When tetragonal ZrPd2Cu in No. 139 is calculated with MACE-MPA-0 (machine-learned potential), the K0 is 160 GPa.